First-principles data

Q: What does r2SCAN meta-GGA give for boron on the carbon site (B_{C}) (next to 6 Nb) in trigonal TiNbCAs [#164] (substituted fraction x = 1/8)?
A: The unit-cell parameter a is 3.288 Å, the lattice parameter c is 11.87 Å, the average bond length at the dopant site (6 nearest neighbors) is 2.250 Å and the change in cell volume per atom is 0.473 %.

Q: What does r2SCAN+D3(BJ)-ATM give for HfTi2GeO8 [Immm]?
A: The formation energy per atom is -3.03 eV per atom.

Task: estimate the BEEF-vdW result for rhombohedral BiInF6 (11-20) [#148] (d_slab = 11.7 Å) (remark: doubtful: it includes the strain energy of another functional's geometry).
Answer: γ_surf 0.51 J/m2

Task: estimate the DFT (PBEsol) result for MgAgInS3 [Cm] (remark: doubtful).
Answer: low-frequency dielectric constant 9.3